Simulation summary

crystal; symmetry; system; functional; remark; result
MnFe4; Fmmm; -; AM05; -; "density of electronic states g(E) within roughly 0.2 eV on either side of the Fermi level 1.033 states/eV per atom; spin polarisation of the electronic states near the Fermi level 43.07 %; largest on-site spin moment 2.207 μ_B"
Zr5AlSn2; C2/c; neutral Zr interstitial, 32-atom cell, from the pure elements; HSE06; doubtful: it includes the strain energy of another functional's geometry; energy of formation 3.47 eV